DFT results

With r2SCAN+rVV10, we obtain for Pca21 HfO2(210) on Fm-3m Pt(111) (remark: an idealized interface; this method failed its lab check) a static (relaxed-ion) inverse interfacial capacitance of 0.7 m²/F and an interface contribution to EOT (relaxed ions) of 0.2 Å. With r2SCAN+rVV10, we obtain for Fm-3m BaF2(111)/Fm-3m TaN(100) (remark: an idealized interface; this method failed its lab check) a static (relaxed-ion) inverse interfacial capacitance of -3.7 m²/F and an interface contribution to EOT (relaxed ions) of -1.3 Å. Calculations on P63/mmc BN(0001)/Fm-3m TaN(100), which rearranged with r2SCAN+rVV10 (remark: an idealized interface; this method failed its lab check) yield a static (relaxed-ion) inverse interfacial capacitance of -6.9 m²/F and an interface contribution to EOT (relaxed ions) of -2.4 Å. Calculations on R-3c LaAlO3(11-20) (distorted by relaxation)/Fm-3m TiN(100) with r2SCAN+rVV10 (remark: an idealized interface; this method failed its lab check) yield a static (relaxed-ion) inverse interfacial capacitance of -1.2 m²/F and an interface contribution to EOT (relaxed ions) of -0.4 Å. With r2SCAN+rVV10, we obtain for I41/amd ZrSiO4(110) on Im-3m Fe(110) (remark: an idealized interface; this method failed its lab check) a static (relaxed-ion) inverse interfacial capacitance of 0.1 m²/F and an interface contribution to EOT (relaxed ions) of 0.0 Å. Calculations on P41212 SiO2(001)/Fm-3m TaN(100) with r2SCAN+rVV10 (remark: an idealized interface; this method failed its lab check) yield a static (relaxed-ion) inverse interfacial capacitance of -1.0 m²/F and an interface contribution to EOT (relaxed ions) of -0.3 Å. With r2SCAN+rVV10, we obtain for Fm-3m BaF2(111)/Fm-3m NbN(100) (remark: an idealized interface; this method failed its lab check) a static (relaxed-ion) inverse interfacial capacitance of -0.6 m²/F and an interface contribution to EOT (relaxed ions) of -0.2 Å. Calculations on P3221 SiO2(10-10) on Fm-3m Pd(111) with r2SCAN+rVV10 (remark: an idealized interface; this method failed its lab check) yield a static (relaxed-ion) inverse interfacial capacitance of -2.4 m²/F and an interface contribution to EOT (relaxed ions) of -0.8 Å. With r2SCAN+rVV10, we obtain for Cm ScAl3N4(010)/P-6m2 WN(0001), which rearranged (remark: an idealized interface; this method failed its lab check) a static (relaxed-ion) inverse interfacial capacitance of -0.9 m²/F and an interface contribution to EOT (relaxed ions) of -0.3 Å.